Computed values

BaSrLuBiO6 [F-43m] / DFT (LDA) (remark: doubtful: it includes the strain energy of another functional's geometry) / E$_{form}$: -2.8 eV per atom
NbOsSb [F$\bar{4}$3m, cubic] / HSE12 / atomic volume: 19 Å3/atom
CoPt$_{2}$NiAl$_{4}$ [Cmmm, orthorhombic] / DFT-PBEsol / bulk modulus K: 192 GPa
HfSnGe$_{2}$O$_{8}$ [Cm, monoclinic] / SevenNet-0+D3(BJ) (machine-learned potential) / E$_{form}$: -2.1 eV per atom
half-Heusler TaIrGe, under biaxial strain of -1% in the (110) plane / DFT-PBEsol / computed direct gap E$_{g}$,dir: 1.530 eV
Nb5Mo [Cmmm], -3.6% uniaxial strain along [010] / DFT-r2SCAN / lowest optical phonon frequency at Γ (imaginary shown as negative): 128.3 cm-1
Cu2ZnSiS2Te2 [C2], -0.75% biaxial strain in the (001) plane / DFT-HSE06 (remark: without LO-TO splitting) / top zone-centre optical mode: 485 cm-1
SrPtSn [P4/nmm, tetragonal] / HISS / computed electronic band gap: 0.0 eV
Hf2AgIn [P4/mmm] / DFT-HSE06 / C13: 91.22 GPa / C33: 143.7 GPa / C44: 67.09 GPa / Poisson's ratio (Hill): 0.325 / polycrystalline longitudinal elastic wave velocity v$_{l}$: 3.769 km/s / transverse sound velocity v$_{t}$ of the polycrystalline aggregate: 1.921 km/s
HfCo$_{2}$Cu [P4/mmm, tetragonal] / DFT-PBEsol / lowest optical phonon frequency at Γ (imaginary shown as negative): 144.6 cm-1
MgZr$_{3}$N [Pmmm, orthorhombic] / DFT-HSE06 / bulk modulus K: 105 GPa
ScSiSe$_{3}$ [R$\bar{3}$, rhombohedral] / PET-OMAD-S+D3(BJ) (machine-learned potential) / bulk modulus K: 42 GPa
ordered Mg$_{0.125}$Cd$_{0.875}$S [P3m1, trigonal] / DFT-PBEsol / Θ$_{D}$ (elastic): 225.8 K
FrBrCl [C2/m] / PET-MAD-S 1.6+D3(BJ) (machine-learned potential) / G$_{H}$: 8.04 GPa / Young's modulus (Voigt–Reuss–Hill average): 21.12 GPa / Poisson's ratio (Hill): 0.314 / polycrystalline longitudinal elastic wave velocity v$_{l}$: 2.499 km/s / transverse sound velocity v$_{t}$ of the polycrystalline aggregate: 1.303 km/s / Θ$_{D}$ (elastic): 127.4 K
La$_{3}$SnO [Pm$\bar{3}$m, cubic], under biaxial strain of +0.8% in the (001) plane / DFT-HSE06 (remark: without LO-TO splitting) / top zone-centre optical mode: 355 cm-1
Si$_{3}$Ge$_{2}$Sn [I$\bar{4}$m2, tetragonal], at 1 gigapascals / PET-MAD-S 1.6 (machine-learned potential) / average lattice thermal conductivity at 300 K: 26.31 W/m·K / basal-plane (⊥ c) lattice thermal conductivity at T = 300 K: 31.21 W/m·K / lattice thermal conductivity (κ$_{xx}$ + κ$_{yy}$ + κ$_{zz}$)/3 at 300 K with one isotope per element: 29.07 W/m·K
PbGe$_{3}$Si [Imm2, orthorhombic], with the lattice vectors of SnGe$_{3}$Si / r2SCAN+rVV10 / computed electronic band gap: 0.0 eV
BaAs$_{2}$Te$_{4}$ [R$\bar{3}$m, rhombohedral] / DFT (LDA) / E$_{form}$: -0.4 eV per atom
Eu$_{3}$Mg$_{2}$Cu$_{2}$P$_{4}$ [P$\bar{3}$m1, trigonal], with the lattice vectors of Ba$_{3}$Mg$_{2}$Cu$_{2}$P$_{4}$ / DFT (LDA) / computed electronic band gap: 0.0 eV
Sr2IrCd [Cm], +2.25% biaxial strain in the (001) plane, other dimensions held / DFT-PBEsol / lowest optical phonon frequency at Γ (imaginary shown as negative): 75.80 cm-1
Sn$_{2}$CAs$_{4}$ [Aea2, orthorhombic] / DFT-PBEsol / atomic volume: 27 Å3/atom
monoclinic Ga$_{2}$O$_{3}$, under biaxial strain of +2.4% in the (100) plane / B3PW91 / computed direct gap E$_{g}$,dir: 4.291 eV [expt.: unstrained Ga2O3 (β, C2/m): smallest direct gap = 4.9 eV (ARPES)]
ZrSi2C3 [Imm2], -3.6% biaxial strain in the (100) plane / DFT-HSE06 / unit-cell parameter a: 3.266 Å / cell parameter along the b axis: 9.551 Å / lattice constant c: 4.392 Å / mass density: 4.446 g/cc / mean nearest-neighbour (NN) spacing: 1.882 Å / shortest Zr–neighbor distance in the first coordination shell: 2.121 Å
LaBiO$_{2}$Te [I4mm, tetragonal] / DFT-PBEsol / atomic volume: 21 Å3/atom